Simulation summary

SnGa₇Ba₂ in No. 115 was studied in r²SCAN+SOC (remark: doubtful), where its density of states within about 0.4 eV of the Fermi level equals 0.280 states/eV per atom.